Simulation summary

α-cristobalite SiO2(101) with 4.9 single silanols per nm², band of the rock of CH2 bonded to two C (mixed with the skeletal bend at Ir bonded to four C and two O; Ir-C stretch of CH bonded to two C and Ir; the 5th highest in wavenumber of 5 such; one mode per cell) at the reacting site after the step O-H* + Ir(EtCp)(cod) → O-Ir(cod)* + EtCpH (cod = 1,5-cyclooctadiene), 1.6 nm² cell by DFT-PBEsol (remark: not checked against measurements; another conformer than in r2SCAN+rVV10; the product may have lower forms; less sure, as it couples to atoms that were held) -> surface-normal component of the infrared intensity per cell 1.8 km/mol